amorphous Ga-Zn oxide (Ga:Zn = 2:1), Ga atom (bonded to 4 O; 1.97 Å from the defect) at an O vacancy with two H 3.4 and 5.8 Å away (charge +2; as one H on metal and a hydroxyl; the missing O was bonded to 2 Ga and 1 Zn; the metals nearest to the vacant site are Ga at 1.7 Å, Ga at 2.0 Å, Zn at 2.2 Å, Ga at 3.3 Å and Zn at 3.4 Å) by r²SCAN (remark: not checked against measurements; a learned potential made the glass; includes a lasting rearrangement of the glass; without the cell's charged background, about 0.2 eV higher per unit of positive charge; with the core hole its sign may differ) => initial-state Ga 1s core-level binding energy shift relative to the Ga average in the defect-free film 0.51 eV, initial-state Ga 1s core-level shift (CLS) from the same atom's binding energy in the pristine structure 0.38 eV
a-InGaZnO4 cooled at a rate of 270 × 10¹² K/s, Ga atom (bonded to 4 O; 3.40 Å from the defect) at an O vacancy with one H 4.6 Å away (charge +1; as H on metal; the missing O was bonded to 1 In and 3 Zn; the metals nearest to the vacant site are Zn at 1.9 Å, Zn at 2.3 Å, In at 2.6 Å, Zn at 2.9 Å and Ga at 3.2 Å) by r²SCAN (remark: not checked against measurements; a learned potential made the glass; includes a lasting rearrangement of the glass; without the cell's charged background, about 0.2 eV higher per unit of positive charge; with the core hole its sign may differ) => initial-state Ga 1s core-level binding energy shift relative to the Ga average in the defect-free film -0.52 eV, initial-state Ga 1s core-level shift (CLS) from the same atom's binding energy in the pristine structure -0.43 eV
amorphous In-Ga-O with In:Ga = 2:1, Ga atom (bonded to 4 O; 3.52 Å from the defect) at an O vacancy holding one H (charge -1; as H on metal; the missing O was bonded to 1 In and 2 Ga; nearest metals In at 1.5 Å, Ga at 2.1 Å, Ga at 2.1 Å, In at 3.2 Å and Ga at 3.4 Å) by r²SCAN (remark: not checked against measurements; a learned potential made the glass; the structure isn't a minimum in HSE06; it may ionize in a larger cell; metals trap two of the electrons, and in HSE06 such forms are almost never as stable as charge +1; without the cell's charged background, about 0.2 eV higher per unit of positive charge; with the core hole its sign may differ) => initial-state Ga 1s core-level binding energy shift relative to the Ga average in the defect-free film 0.12 eV, initial-state Ga 1s core-level shift (CLS) from the same atom's binding energy in the pristine structure -0.27 eV
amorphous In-Ga oxide (In:Ga = 1:1), Ga atom (bonded to 4 O; 3.51 Å from the defect) at an O vacancy with one H 3.7 Å away (charge -1; as H on metal; the missing O was bonded to 1 In and 2 Ga; the metals nearest to the vacant site are In at 1.5 Å, In at 2.0 Å, In at 2.4 Å, In at 3.3 Å and Ga at 3.3 Å) by r²SCAN (remark: not checked against measurements; a learned potential made the glass; it may ionize in a larger cell; metals trap two of the electrons, and in HSE06 such forms are almost never as stable as charge +1; without the cell's charged background, about 0.2 eV higher per unit of positive charge; with the core hole its sign may differ) => initial-state Ga 1s core-level binding energy shift relative to the Ga average in the defect-free film 0.10 eV, initial-state Ga 1s core-level shift (CLS) from the same atom's binding energy in the pristine structure 0.01 eV
amorphous In-Ga-Zn oxide (In:Ga:Zn = 1:3:2), Ga atom (bonded to 4 O; 3.25 Å from the defect) (the highest in shift of 3 such) at interstitial H (charge -1; as a hydroxyl; nearest metals Ga at 2.4 Å, Zn at 2.4 Å, In at 2.7 Å, Ga at 3.0 Å and Ga at 3.0 Å) by r²SCAN (remark: not checked against measurements; a learned potential made the glass; metals trap two of the electrons, and in HSE06 such forms are almost never as stable as charge +1; without the cell's charged background, about 0.2 eV higher per unit of positive charge; with the core hole its sign may differ) => initial-state Ga 1s core-level binding energy shift relative to the Ga average in the defect-free film 0.14 eV, initial-state Ga 1s core-level shift (CLS) from the same atom's binding energy in the pristine structure 0.05 eV
a-InGaZnO (In:Ga:Zn = 1:4:1), Ga atom (bonded to 5 O; 3.42 Å from the defect) at an O vacancy (charge +2; the missing O was bonded to 2 Ga and 1 Zn; nearest metals Ga at 1.9 Å, Zn at 2.1 Å, Ga at 2.6 Å, Ga at 3.4 Å and Ga at 3.4 Å) by r²SCAN (remark: not checked against measurements; a learned potential made the glass; includes a lasting rearrangement of the glass; without the cell's charged background, about 0.2 eV higher per unit of positive charge; with the core hole its sign may differ) => initial-state Ga 1s core-level binding energy shift relative to the Ga average in the defect-free film -0.14 eV, initial-state Ga 1s core-level shift (CLS) from the same atom's binding energy in the pristine structure 0.04 eV
amorphous Ga-Zn oxide (Ga:Zn = 1:1), Ga atom (bonded to 5 O; 2.57 Å from the defect) at interstitial H (charge +1; as a hydroxyl; nearest metals Zn at 2.3 Å, Ga at 2.6 Å, Ga at 2.6 Å, Zn at 2.6 Å and Zn at 2.7 Å) by r²SCAN (remark: not checked against measurements; a learned potential made the glass; without the cell's charged background, about 0.2 eV higher per unit of positive charge; with the core hole its sign may differ) => initial-state Ga 1s core-level binding energy shift relative to the Ga average in the defect-free film 0.16 eV, initial-state Ga 1s core-level shift (CLS) from the same atom's binding energy in the pristine structure 0.28 eV
amorphous In-Ga oxide (In:Ga = 1:5), Ga atom (neighbours O at 1.79, 1.85, 1.86 and 1.96 Å; nearest metal Ga at 2.90 Å; 1.8 Å from the defect) at an O vacancy (charge +2; the missing O was bonded to 3 Ga; nearest metals Ga at 1.8 Å, Ga at 2.0 Å, Ga at 2.3 Å, Ga at 2.5 Å and Ga at 3.2 Å) by r²SCAN (remark: not checked against measurements; a learned potential made the glass; includes a lasting rearrangement of the glass; without the cell's charged background, about 0.2 eV higher per unit of positive charge; with the core hole its sign may differ) => initial-state Ga 1s core-level binding energy shift relative to the Ga average in the defect-free film 0.53 eV, initial-state Ga 1s core-level shift (CLS) from the same atom's binding energy in the pristine structure 0.61 eV